Li₅Sn (P6/mmm, No. 191) | PBE | average volume per atom: 18.1 A^3/atom
La₂DyCuS₅ (Cmc2₁, No. 36) | PBE | mass per unit volume: 5.54 g cm⁻³ | decomposition energy (negative if stable): 0 meV per atom | density of states at the Fermi level: 0.05 per eV per atom
NaLaSe2 (R-3m) | r2SCAN | mass per unit volume: 4.64 g cm⁻³ | E_coh per atom: 4.54 eV per atom
Sc₃NiC₄ (Immm, No. 71) | r2SCAN | mass per unit volume: 4.52 g cm⁻³ | decomposition energy (negative if stable): -11 meV per atom | E_coh per atom: 6.44 eV per atom | density of states at the Fermi level: 0.21 per eV per atom
NaNiMnF₆ (P1, No. 1) | r²SCAN+U | mass per unit volume: 3.68 g cm⁻³ | decomposition energy (negative if stable): 61 meV per atom
Mn₄Ni₅As₄ (P4̄3m, No. 215) | r2SCAN | mass per unit volume: 7.41 g cm⁻³ | decomposition energy (negative if stable): 60 meV per atom | E_coh per atom: 4.00 eV per atom | density of states at the Fermi level: 0.52 per eV per atom
CsCoO₂ (F4̄3m, No. 216) | r²SCAN+U | average volume per atom: 19.0 A^3/atom
Ag₂AuTl₂In₄ (I4/mmm, No. 139) | r2SCAN | theoretical band gap: 0.00 eV